Computed values

AuPb3(101) surface (space group I-42m, no. 121), 8.0 Å thick layer | DFT-PBEsol | surface energy γ 0.48 J/m2
VMo4(100) surface (space group C2/m, no. 12), 18.9 Å thick layer | HISS (remark: doubtful: it includes the strain energy of another functional's geometry) | surface energy γ 3.39 J/m2
Cs2SnCl2At2 (space group I4/mmm), (100) surface, 8.3 Å film | TM (remark: doubtful: it includes the strain energy of another functional's geometry) | surface energy γ 0.19 J/m2
TaPd3(100) surface (space group Pmmn, no. 59), 11.3 Å thick layer | EAM (force field) | surface energy γ 1.42 J/m2
Ag3Al(11-20) surface (space group P-6m2, no. 187), 8.7 Å thick layer | r²SCAN+SOC | surface energy γ 1.11 J/m2
Y2ZnIn(110) surface (space group P4/mmm, no. 123), 12.7 Å thick layer | DFT (LDA) (remark: doubtful: it includes the strain energy of another functional's geometry) | surface energy γ 1.24 J/m2
MgBeSn2As4(100) surface (space group I-4, no. 82), 11.6 Å thick layer | DFT-PBEsol | surface energy γ 0.76 J/m2
YAgSnTe3(010) surface (space group P21/m, no. 11), 8.5 Å thick layer | DFT (LDA) (remark: doubtful: it includes the strain energy of another functional's geometry) | surface energy γ 0.50 J/m2